Calculated properties

Formula & Symmetry & Theory & Remark & Energy relative to the composition-weighted average of Cs2Au2I3Cl3 and Cs2Ag2I3Cl3 in their Fmm2 forms [meV atom⁻¹] \\
\hline
Cs2AgAuI3Cl3 & Fmm2 & GGA-PBEsol & doubtful: it includes the strain energy of another functional's geometry & 8.791 \\